Calculated properties

Si3N4, recoiling N atom, β-Si3N4 structure, on a threefold axis, bonded to 3 Si, 182-atom cell at 0 K, kicked about 3° off [10-10], 6° from pointing at a bonded neighbour, on a line that passes 0.2 Å from the Si atom 1.7 Å ahead, one trajectory after a recoil of 46.9 eV / r2SCAN molecular dynamics / number of nitrogen vacancies remaining: 1 / number of silicon vacancies remaining: 0.00 / residual misplaced atom count (interstitial, shifted or anti-site): 3 / number of atoms that replaced another atom of the same element: 0.00 / final distance of the primary recoil atom from its original lattice site: 2.0 Å